Calculated properties

| formula | symmetry | system | method | remark | m_e* [m_0] | measured |
|---|---|---|---|---|---|---|
| AuScO2 | R-3m | at the lattice parameters of AgScO2 | PBEsol+U | - | 0.60 | - |
| CsAuTe | Cmcm | - | r²SCAN | - | 0.46 | - |
| Na6AsPS8 | Pm | -1% uniaxial strain along [001] | SG4 | doubtful | 1.96 | - |
| Ga2TeSe2 | P1 | +2.4% biaxial strain parallel to (001), zero out-of-plane strain | GLLB-SC | - | 0.19 | - |
| C10H8Cl2CuI2N2 | P-1 | +1.5% uniaxial strain along [100], other dimensions held | rVV10 | doubtful | 3.53 | - |
| MgAs2O6 | P-421m | - | SCAN | - | 0.24 | - |
| Al2Se5 | C2/m | - | r²SCAN+rVV10 | - | 0.29 | - |
| C2H7N3O2 | P-1 | - | TASK | - | 4.02 | - |
| Ruddlesden-Popper Sr2TiO4 | I4/mmm | - | PBEsol+U | doubtful | 0.67 | - |
| MgC2 | P42/mnm | -0.75% biaxial strain in the (110) plane | r²SCAN | - | 0.42 | - |
| beta-lead monoxide | - | - | r²SCAN+rVV10 | - | 0.33 | - |
| C22H12S2 | P2_1 | - | r²SCAN+D3(BJ) | - | 2.03 | - |
| Rb3TaTe4 | I-43m | - | HSE03 | - | 0.80 | - |
| K2ScTlCl6 | R3 | R3 ordered phase, 80% dissimilar pairs | r²SCAN | doubtful | 4.68 | - |
| KCoO2 | R-3m | - | LDA | - | 1.25 | - |
| GaB3N4 | Imm2 | at a pressure of 2 GPa | LDA | - | 0.47 | - |
| cuprite dicopper oxide | - | under +4.5% shear between [110] and [001] | HSE06 | - | 0.86 | unstrained Cu2O (cuprite, Pn-3m): electron mass = 0.99 m_e (polaron mass, uncorrected) |
| Cd4GeSiO8 | P2/m | (010)-plane biaxial strain: +1.6% | rev-vdW-DF2 | - | 0.14 | - |
| Sr3Ga2Cu2O5Se2 | I4/mmm | - | r²SCAN | doubtful: the gap is so narrow that the bands may be inverted | 0.16 | - |
| wolframite-type magnesium tungsten oxide | - | under uniaxial strain of +1.5% in the [100] direction, other dimensions fixed | mBJ | - | 3.23 | - |
| C3H6N10O3 | P1 | at 6 GPa | rVV10 | doubtful | 4.63 | - |
| C20H17ClN2O4 | P1 | - | r²SCAN+D3(BJ) | doubtful | 5.44 | - |
| Sr2MgSe3 | P-3m1 | at the lattice parameters of Sr2MgS3 | r²SCAN | - | 0.36 | - |
| Na2PdS2 | Cmc2_1 | - | r²SCAN | - | 0.71 | - |
| defect chalcopyrite HgGa2Se4 | I-4 | +1% uniaxial strain along [001] | GLLB-SC | - | 0.14 | - |
| GeSi13 | Cm | - | PBEsol | doubtful | 0.26 | - |
| Ca5MgTe5S | Cm | - | r²SCAN | doubtful | 0.39 | - |
| Na2TaBiO6 | R3 | - | SOGGA | - | 0.50 | - |
| AgZn2GaS4 | Aem2 | - | PBEsol | - | 0.14 | - |
| CaIrO3-type magnesium metasilicate | - | - | AK13 | - | 0.44 | - |
| Mg5PbSSe5 | R3 | - | vdW-DF3-opt2 | - | 0.29 | - |
| InGa5AsSb5 | P3m1 | - | r²SCAN | doubtful: the gap is so narrow that the bands may be inverted | 0.02 | - |